First-principles data

Compound, System, Method, Remark, Migration energy for exchange with a neighbouring Pd vacancy [eV]
Hg-for-Pd substitution in amorphous Pd78Cu6Si16, averaged over sites, RPBE on r2SCAN geometries, not checked against measurements; a learned potential made the glass; only 2 sites gave a value; sites were chosen for an easy hop of the host's atom, 0.20
W-for-Pd substitution in amorphous Pd78Cu6Si16, averaged over sites, PBEsol on r2SCAN geometries, not checked against measurements; a learned potential made the glass; sites were chosen for an easy hop of the host's atom, 0.60